DFT results

Crystal, Symmetry, System, Functional, Remark, Result
cristobalite-like GeSe2, #122, interstitial W, HSE, "a lower state may be missing; spin-orbit coupling matters here, and is left out; less sure for a partly filled d or f shell; the host's gap may be too narrow; this method missed its lab check", transition level above valence band (+3/+2) 0.53 eV; transition level below conduction band (+3/+2) 1.91 eV; transition level above valence band (+2/+1) 1.16 eV; transition level below conduction band (+2/+1) 1.28 eV; transition level above valence band (+1/0) 1.48 eV; transition level below conduction band (+1/0) 0.96 eV
MgZnO2, Pmc21, "Pt on Zn's site, an ordered alloy", DD-RSH-CAM, "spin-orbit coupling matters here, and is left out; less sure for a partly filled d or f shell; the host's gap may be too wide", transition level above valence band (0/-1) 4.44 eV; transition level below conduction band (0/-1) 1.29 eV; transition level above valence band (-1/-2) 5.13 eV; transition level below conduction band (-1/-2) 0.60 eV